First-principles data

The (110) surface of diopside (CaMgSi2O6) [C2/c] was studied in r²SCAN+rVV10, where its specific surface energy equals 1.23 J/m2.
the Ba17HgSb6(BO3)6 (0001) surface [P31m] was studied in DFT-r2SCAN (remark: may be polar), where its specific surface energy equals 0.60 J/m2.